- gallium nitride, substitutional fluorine on the nitrogen site (FN), neutral, F relaxed off the site, like an interstitial beside a vacancy: r2SCAN + T-matrix (remark: not checked against measurements; rough, as an atom is too loosely held to be harmonic) lowest frequency of resonant phonon scattering, identified from phase shifts, sharp or broad 2.0 THz
- 4H-silicon carbide in P63mc, hexagonal, substitutional molybdenum on the silicon site (MoSi), 4H polytype, quasi-cubic (k) Si site, charge +1, 1 unpaired electron: PBEsol (partly with r2SCAN force constants) + T-matrix (remark: not checked against measurements; the defect's scattering is probably a little low; a charged defect's resonance can depend on the cell's size; leaves out scattering by the defect's spin or reorientation; rough, as its electronic state depends on the k-points; the force constants are rough; sensitive to a small gap between the defect's levels) lowest frequency of resonant phonon scattering, identified from phase shifts, sharp or broad 3.7 THz
- germanium, substitutional bromine dopant (BrGe), charge +1: PBEsol (partly with r2SCAN force constants) + T-matrix (remark: not checked against measurements; rough, as its electronic state depends on the k-points; the host's gap nearly or wholly closes in this functional) lowest frequency of resonant phonon scattering, identified from phase shifts, sharp or broad 1.3 THz
- aluminum nitride, substitutional palladium on the aluminum site (PdAl), neutral, 3 unpaired electrons: r2SCAN + T-matrix (remark: not checked against measurements; leaves out scattering by the defect's spin or reorientation) lowest frequency of resonant phonon scattering, identified from phase shifts, sharp or broad 3.3 THz
- tetragonal rutile tin dioxide, substitutional vanadium on the tin site, charge +1: PBEsol (partly with r2SCAN force constants) + T-matrix (remark: not checked against measurements; the defect's scattering is probably a little low; a charged defect's resonance can depend on the cell's size; the change in the bonds probably reaches beyond the atoms calculated) lowest frequency of resonant phonon scattering, identified from phase shifts, sharp or broad 1.8 THz
- zinc blende boron nitride, interstitial silicon (Si_i), charge +2: HSE06 (partly with r2SCAN force constants) + T-matrix (remark: not checked against measurements; the defect's scattering is probably a little low; a charged defect's resonance can depend on the cell's size; from a small supercell, whose images affect the defect strongly) lowest frequency of resonant phonon scattering, identified from phase shifts, sharp or broad 4.9 THz
- indium gallium zinc oxide in R3m, rhombohedral, substitutional barium on the indium site (BaIn), ordered model, charge -1: PBEsol (partly with r2SCAN force constants) + T-matrix (remark: not checked against measurements; the defect's scattering is probably a little low; a charged defect's resonance can depend on the cell's size; the real, disordered material conducts heat much less well) lowest frequency of resonant phonon scattering, identified from phase shifts, sharp or broad 1.3 THz
- magnesium oxide, interstitial copper (Cu_i), charge +2, 1 unpaired electron: PBEsol (partly with r2SCAN force constants) + T-matrix (remark: not checked against measurements; the defect's scattering is probably a little low; a charged defect's resonance can depend on the cell's size; leaves out scattering by the defect's spin or reorientation; rough, as an atom is too loosely held to be harmonic; sensitive to a small gap between the defect's levels) lowest frequency of resonant phonon scattering, identified from phase shifts, sharp or broad 1.7 THz
- monoclinic hafnium oxide, substitutional magnesium on the hafnium site (MgHf), charge -2: HSE06 (partly with r2SCAN force constants) + T-matrix (remark: not checked against measurements; the defect's scattering is probably a little low; a charged defect's resonance can depend on the cell's size; the host's anharmonic force constants fit less well than usual) lowest frequency of resonant phonon scattering, identified from phase shifts, sharp or broad 4.5 THz
- silicon, substitutional strontium dopant (SrSi), charge +1, 1 unpaired electron, Sr relaxed off the site: r2SCAN + T-matrix (remark: not checked against measurements; leaves out scattering by the defect's spin or reorientation; rough, as its spin state depends on the k-points; rough, as an atom is too loosely held to be harmonic) lowest frequency of resonant phonon scattering, identified from phase shifts, sharp or broad 1.2 THz
- gallium arsenide, interstitial hydrogen (H_i), charge +1: PBEsol (partly with r2SCAN force constants) + T-matrix (remark: not checked against measurements; the defect's scattering is probably a little low; a charged defect's resonance can depend on the cell's size; from a small supercell, whose images affect the defect strongly; rough, as an atom is too loosely held to be harmonic) lowest frequency of resonant phonon scattering, identified from phase shifts, sharp or broad 1.5 THz
- indium phosphide, substitutional carbon on the indium site (CIn), neutral, 1 unpaired electron, C relaxed off the site: r2SCAN + T-matrix (remark: not checked against measurements; leaves out scattering by the defect's spin or reorientation) lowest frequency of resonant phonon scattering, identified from phase shifts, sharp or broad 3.0 THz
- zinc blende GeSi, substitutional ruthenium on the silicon site (RuSi), ordered model, neutral: HSE06 (partly with r2SCAN force constants) + T-matrix (remark: not checked against measurements; from a small supercell, whose images affect the defect strongly; the real, disordered material conducts heat much less well) lowest frequency of resonant phonon scattering, identified from phase shifts, sharp or broad 2.3 THz
- gallium phosphide, interstitial zinc (Zn_i), charge +2: HSE06 (partly with r2SCAN force constants) + T-matrix (remark: not checked against measurements; the defect's scattering is probably a little low; a charged defect's resonance can depend on the cell's size) lowest frequency of resonant phonon scattering, identified from phase shifts, sharp or broad 4.2 THz
- α-gallium oxide in R-3c, rhombohedral, substitutional nitrogen on the oxygen site (NO), charge -1: HSE06 (partly with r2SCAN force constants) + T-matrix (remark: not checked against measurements; the defect's scattering is probably a little low; a charged defect's resonance can depend on the cell's size) lowest frequency of resonant phonon scattering, identified from phase shifts, sharp or broad 4.1 THz
- wurtzite ZnO in P63mc, As on O's site, neutral, 1 unpaired electron: r2SCAN + T-matrix (remark: not checked against measurements; leaves out scattering by the defect's spin or reorientation) lowest frequency of resonant phonon scattering, identified from phase shifts, sharp or broad 1.9 THz